When the F-Y pair (F_O–Y_Hf) in HfZrO4 in Pc, monoclinic (polar orthorhombic phase, Hf and Zr in alternate (001) planes, charge -1, spin 1/2, on the O site with 1 Hf and 2 Zr at a mean 2.11 Å, about C1 symmetry, nucleus: Hf with 7 O at 2.05 to 2.25 Å, 3.23 Å from the atom with the most spin) is calculated with hybrid DFT (HSE06) (remark: hardly checked against measurements for such a metal; this charge is never the stable one; the isotropic part lacks core polarization), the ¹⁷⁷Hf isotropic hyperfine parameter a_iso is -8.11 MHz and the ¹⁷⁷Hf dipolar HFC A_dip (A∥ = A_iso + 2A_dip) is 3.16 MHz.
We ran DD-PBE0 on HSE06 geometries on a Mo interstitial defect (Mo_i) in GaN (charge +3, spin 3/2, about Cs symmetry, nucleus: Ga with 4 N at 1.93 to 2.00 Å, 3.68 Å from the atom with the most spin, mean of 2 alike) (remark: the isotropic part lacks core polarization) and found that its ⁶⁹Ga isotropic hyperfine coupling is 16.7 MHz and its ⁶⁹Ga anisotropic hyperfine parameter b (A∥ = a + 2b) is 1.46 MHz.